DFT results

optB88-vdW//rev-vdW-DF2 predicts that CH3O on chd-precovered Ru(10-15) (1.2 chd/nm²) (1.69 nm² cell, chd: 1,3-cyclohexadiene) (remark: the same calculation in rev-vdW-DF2 missed its lab check on clean surfaces; the clean surface's cell may differ in width) has a weakening of adsorption relative to the clean surface (positive if weaker) of 0.11 eV.

RPBE//rev-vdW-DF2 predicts that MoCp(CO)2(NO) adsorbed on Mo(321) precovered with 6.6 CO per nm² (in-plane cell area 1.67 nm²) (remark: the same calculation in rev-vdW-DF2 missed its lab check on clean surfaces; it may split as it lands) has a weakening of adsorption relative to the clean surface (positive if weaker) of 1.77 eV.

r2SCAN+rVV10//rev-vdW-DF2 gives MeCp-precovered Rh(111) (1.9 ligands/nm²) with adsorbed CH2CH2OH (in-plane cell area 1.57 nm²) (remark: the same calculation in rev-vdW-DF2 missed its lab check on clean surfaces; the slab's lower magnetic state isn't used; the clean surface's cell may differ in width) a weakening of adsorption relative to the clean surface (positive if weaker) of 0.18 eV.

r2SCAN+rVV10//rev-vdW-DF2 gives CH3CH2I adsorbed on Ir(111) precovered with 3.1 acac per nm² (1.61 nm² cell, acac: acetylacetonate) (remark: the same calculation in rev-vdW-DF2 missed its lab check on clean surfaces; the layer has a lower arrangement that the search missed; the search may have missed a lower arrangement of the layer; the clean surface's cell may differ in width; it binds differently on the clean surface) a weakening of adsorption relative to the clean surface (positive if weaker) of 1.00 eV.